Calculated properties

According to binary-encounter-Bethe (BEB) theory on G0W0 levels//ωB97X-D3(BJ), gaseous GeMe(OH)3 (name: trihydroxy(methyl)germane) (remark: not checked against measurements) has an electron impact energy at maximum σ_ion of 84 eV.
At the binary-encounter-Bethe (BEB) theory on G0W0 levels//ωB97X-D3(BJ) level, gaseous GaMe2(SiCl3) (name: dimethyl(trichlorosilyl)gallium) (remark: not checked against measurements) shows an electron impact energy at maximum σ_ion of 69 eV.
According to binary-encounter-Bethe (BEB) theory on G0W0 levels//ωB97X-D3(BJ), gaseous P(SiH3) (name: (silyl)phosphorus) (remark: not checked against measurements) has an electron impact energy at maximum σ_ion of 56 eV.
According to binary-encounter-Bethe (BEB) theory on G0W0 levels//ωB97X-D3(BJ), gaseous TeH(NEt2) (name: (diethylamido)hydridotellurium) (remark: not checked against measurements) has an electron impact energy at maximum σ_ion of 66 eV.
According to binary-encounter-Bethe (BEB) theory on G0W0 levels//ωB97X-D3(BJ), gaseous BCl(OH)2 (name: chlorodihydroxyborane) (remark: not checked against measurements) has an electron impact energy at maximum σ_ion of 84 eV.
At the binary-encounter-Bethe (BEB) theory on G0W0 levels//ωB97X-D3(BJ) level, gaseous InMe2(nPr) (name: dimethyl(propyl)indium) (remark: not checked against measurements) shows an electron impact energy at maximum σ_ion of 72 eV.
At the binary-encounter-Bethe (BEB) theory on G0W0 levels//ωB97X-D3(BJ) level, gaseous c-C4F8O (name: octafluorotetrahydrofuran) (remark: not checked against measurements) shows an electron impact energy at maximum σ_ion of 118 eV.
According to binary-encounter-Bethe (BEB) theory on G0W0 levels//ωB97X-D3(BJ), gaseous In(vinyl)2 (name: divinylindium) (remark: not checked against measurements) has an electron impact energy at maximum σ_ion of 70 eV.
According to binary-encounter-Bethe (BEB) theory on G0W0 levels//ωB97X-D3(BJ), gaseous ClCN (name: cyanogen chloride) (remark: not checked against measurements) has an electron impact energy at maximum σ_ion of 80 eV.
According to binary-encounter-Bethe (BEB) theory on G0W0 levels//ωB97X-D3(BJ), gaseous ZnH(OtBu) (name: (tert-butoxo)hydridozinc) (remark: not checked against measurements) has an electron impact energy at maximum σ_ion of 82 eV.
At the binary-encounter-Bethe (BEB) theory on G0W0 levels//ωB97X-D3(BJ) level, gaseous Al(C5Me5) (name: (pentamethylcyclopentadienyl)aluminium) (remark: not checked against measurements) shows an electron impact energy at maximum σ_ion of 66 eV.
At the binary-encounter-Bethe (BEB) theory on G0W0 levels//ωB97X-D3(BJ) level, gaseous GaMe2(iPr) (name: isopropyldimethylgallium) (remark: not checked against measurements) shows an electron impact energy at maximum σ_ion of 72 eV.
At the binary-encounter-Bethe (BEB) theory on G0W0 levels//ωB97X-D3(BJ) level, gaseous SiCl3(NHtBu) (name: (tert-butylamino)trichlorosilane) (remark: not checked against measurements) shows an electron impact energy at maximum σ_ion of 72 eV.
At the binary-encounter-Bethe (BEB) theory on G0W0 levels//ωB97X-D3(BJ) level, gaseous SeOBr (name: bromooxoselenium) (remark: not checked against measurements) shows an electron impact energy at maximum σ_ion of 70 eV.
According to binary-encounter-Bethe (BEB) theory on G0W0 levels//ωB97X-D3(BJ), gaseous InCl2(dmae) (name: dichloro(2-dimethylaminoethoxo)indium) (remark: not checked against measurements) has an electron impact energy at maximum σ_ion of 77 eV.
According to binary-encounter-Bethe (BEB) theory on Hartree-Fock orbitals with an ωB97M-V threshold, gaseous SeMe(OtBu) (name: (tert-butoxo)(methyl)selenium) (remark: not checked against measurements) has an electron impact energy at maximum σ_ion of 74 eV.
According to binary-encounter-Bethe (BEB) theory on G0W0 levels//ωB97X-D3(BJ), gaseous BBr3(py) (name: tribromo(pyridine)boron) (remark: not checked against measurements) has an electron impact energy at maximum σ_ion of 66 eV.
At the binary-encounter-Bethe (BEB) theory on G0W0 levels//ωB97X-D3(BJ) level, gaseous Al(GeH3)Cl2 (name: dichloro(germyl)aluminium) (remark: not checked against measurements) shows an electron impact energy at maximum σ_ion of 62 eV.
At the binary-encounter-Bethe (BEB) theory on G0W0 levels//ωB97X-D3(BJ) level, gaseous ClO2F (name: fluorodioxochlorine) (remark: not checked against measurements) shows an electron impact energy at maximum σ_ion of 104 eV.
According to binary-encounter-Bethe (BEB) theory on G0W0 levels//ωB97X-D3(BJ), gaseous SeEtCl (name: chloro(ethyl)selenium) (remark: not checked against measurements) has an electron impact energy at maximum σ_ion of 66 eV.
According to binary-encounter-Bethe (BEB) theory on G0W0 levels//ωB97X-D3(BJ), gaseous TeMe2 (name: dimethyltellurium) (remark: not checked against measurements) has an electron impact energy at maximum σ_ion of 60 eV.
At the binary-encounter-Bethe (BEB) theory on G0W0 levels//ωB97X-D3(BJ) level, gaseous GaCl2(NEt2) (name: dichloro(diethylamido)gallium) (remark: not checked against measurements) shows an electron impact energy at maximum σ_ion of 74 eV.
At the binary-encounter-Bethe (BEB) theory on G0W0 levels//ωB97X-D3(BJ) level, gaseous SiF3(hmds) (name: (bis(trimethylsilyl)amino)trifluorosilane) (remark: not checked against measurements) shows an electron impact energy at maximum σ_ion of 78 eV.
According to binary-encounter-Bethe (BEB) theory on G0W0 levels//ωB97X-D3(BJ), gaseous BH2(PH3) (name: dihydrido(phosphine)boron) (remark: not checked against measurements) has an electron impact energy at maximum σ_ion of 60 eV.